{"compound": "isolated Cu adatom on strained Mo(110) (in-plane εxx = εyy = −3%)", "method": "RPBE", "remark": "the same calculation in r2SCAN+rVV10 missed its lab check on metal adatoms", "adsorption energy relative to the free atom (negative = bound) [eV]": -2.941}
{"compound": "wurtzite AlN", "space_group": "P63mc", "system": "C on N's site next to interstitial H, charge +1, spin 1/2, about Cs symmetry, nucleus: Al with 3 N at 1.87 to 1.88 Å and 1 C at 2.00 Å, 2.0 Å from the atom with the most spin", "method": "PBEsol on HSE06 geometries", "remark": "the isotropic part lacks core polarization", "isotropic component of the aluminum-27 hyperfine interaction [MHz]": -13.9, "²⁷Al anisotropic hyperfine constant b (A∥ = a + 2b) [MHz]": 0.01}